According to ωB97M-V//ωB97X-D3(BJ), the gas-phase dissociation GeH2(SMe2)⁺ → GeH(SMe2) + H⁺ (remark: not checked against measurements) has a dissociation energy at 0 K of 9.19 eV. According to ωB97M-V//ωB97X-D3(BJ), gas-phase cleavage of VO(NH₂)⁺ into VO and NH₂ with charge retention on NH₂ (remark: not checked against measurements) has a dissociation energy at 0 K of 7.02 eV. According to ωB97M-V//ωB97X-D3(BJ), the gas-phase dissociation Co(CO)(NO)(NCMe)⁻ → Co(CO)(NCMe) + NO⁻ (NCMe: acetonitrile) (remark: not checked against measurements; the double hybrid and the other functionals disagree; spin-contaminated; the ion is at best metastable) has a dissociation energy at 0 K of 1.62 eV. At the ωB97M-V//ωB97X-D3(BJ) level, the gas-phase dissociation Y(SMe)3⁻ → Y(SMe)2⁻ (rearranged) + SMe (remark: not checked against measurements) shows a dissociation energy at 0 K of 3.69 eV. According to ωB97M-V//ωB97X-D3(BJ), OH neutral loss (SnF(OH)₂⁻ → SnF(OH)⁻, gas phase) (remark: not checked against measurements) has a dissociation energy at 0 K of 4.23 eV. According to ωB97M-V//ωB97X-D3(BJ), the breakup of free SiF₂(NH₃)⁻ (a cluster of weakly interacting fragments) into the SiF₂⁻ anion and neutral NH₃ (remark: not checked against measurements; the ion is at best metastable; a dipole-bound anion wouldn't show in this basis) has a dissociation energy at 0 K of 0.25 eV. According to ωB97M-V//ωB97X-D3(BJ), the gas-phase dissociation Si(nPr)Cl⁻ → Si(nPr) + Cl⁻ (remark: not checked against measurements) has a dissociation energy at 0 K of 1.87 eV. At the ωB97M-V//ωB97X-D3(BJ) level, the gas-phase dissociation RuH2(PF3)3⁺ (rearranged) → RuH(PF3)3⁺ + H (remark: not checked against measurements) shows a dissociation energy at 0 K of 2.29 eV. At the ωB97M-V//ωB97X-D3(BJ) level, the gas-phase dissociation BMe2(OAc)⁻ → BMe2⁻ + OAc (remark: not checked against measurements; the ion is at best metastable; a dipole-bound anion wouldn't show in this basis) shows a dissociation energy at 0 K of 5.41 eV. At the ωB97M-V//ωB97X-D3(BJ) level, the gas-phase dissociation SiCpH⁺ → SiCp + H⁺ (remark: not checked against measurements) shows a dissociation energy at 0 K of 9.19 eV. According to ωB97M-V//ωB97X-D3(BJ), CF₂Cl⁻(g) → CF₂(g) + Cl⁻(g) (remark: not checked against measurements) has a dissociation energy at 0 K of 0.51 eV. According to ωB97M-V//ωB97X-D3(BJ), the dissociation of CClBr₃⁻ into CBr₃⁻ and Cl in the gas phase (remark: not checked against measurements) has a dissociation energy at 0 K of 2.11 eV. At the ωB97M-V//ωB97X-D3(BJ) level, Br atom loss from the rearranged gas-phase NiBr₂⁺ ion to give NiBr⁺ (remark: not checked against measurements; a ground state's spin is unsure; spin-contaminated) shows a dissociation energy at 0 K of 1.46 eV. At the ωB97M-V//ωB97X-D3(BJ) level, the gas-phase dissociation WF6(NMe3)⁺ (in loosely held pieces) → WF6⁺ + NMe3 (remark: not checked against measurements) shows a dissociation energy at 0 K of 6.30 eV. According to ωB97M-V//ωB97X-D3(BJ), the dissociation of Ru(CO)₄(N₂)⁺ into Ru(CO)₄⁺ and N₂ in the gas phase (remark: not checked against measurements; far from the other functionals) has a dissociation energy at 0 K of 0.34 eV. At the ωB97M-V//ωB97X-D3(BJ) level, CO neutral loss (PtBr₂(CO)⁻ → PtBr₂⁻, gas phase) (remark: not checked against measurements) shows a dissociation energy at 0 K of 1.10 eV.